DFT results

## the reaction AlH3(N(CH3)3)* → AlH3* + N(CH3)3* on Al/Ir-terminated IrAl(110) precovered with 9.8 F per nm², 1.02 nm² cell
r²SCAN+rVV10//rev-vdW-DF2 results
remark: the same calculation in rev-vdW-DF2 missed its lab check on clean surfaces' barriers; the layer has a lower arrangement that the search missed; the surface itself rearranges; counts from the reactant's rearranged layer; the search may have missed a lower arrangement of the layer; may include a further rebuilding of the surface; no saddle was found on the path; the clean surface's value is doubtful
ΔE_max of the proposed path (covered − clean surface, gas-phase reference): -1.27 eV

## formation of 2 O* from O2* on Ir(211) carrying 1.6 EtCp groups/nm², supercell area of 1.82 nm²
rev-vdW-DF2 results
remark: this method missed its lab check on clean surfaces' barriers; no saddle was found on the path; the clean surface's cell may differ in width
ΔE_max of the proposed path (covered − clean surface, gas-phase reference): -0.12 eV

## dissociation of adsorbed H2 into 2 adsorbed H on Ru(0001) precovered with 3.1 N,N'-dimethylacetamidinate per nm², 1.59 nm² cell, Me-amd: N,N'-dimethylacetamidinate
rev-vdW-DF2 results
remark: this method missed its lab check on clean surfaces' barriers; no saddle was found on the path; the clean surface's cell may differ in width
ΔE_max of the proposed path (covered − clean surface, gas-phase reference): 0.19 eV